{"formula": "monoclinic MgCa3C6", "sg": "Pm, no. 6", "xc": "PBEsol", "remark": "doubtful: the cell and its end members may not have kept one structure", "mixing enthalpy with respect to Pnnm Mg2C3 and Pnnm Ca2C3 [meV atom⁻¹]": 12.53}